Simulation summary

Q: What does BEEF-vdW on rev-vdW-DF2 geometries give for an ordered monolayer of the amine C8H19N (R-NH2 → RNH2*, R = octyl) on bare CoSi2(111), ending in a Si-Co-Si trilayer (5.47 molecules/nm², 2 per cell) (remark: not checked against measurements)?
A: The surface work function prior to functionalisation is 5.36 eV.

Task: estimate the optB88-vdW on rev-vdW-DF2 geometries result for an ordered monolayer of the amine C8H19N (R-NH2 → RNH2*, R = octyl) on bare WC(0001), ending in W (3.9 molecules/nm², 2 per cell) (remark: not checked against measurements; noisy by about 0.05 eV).
Answer: surface work function prior to functionalisation 5.10 eV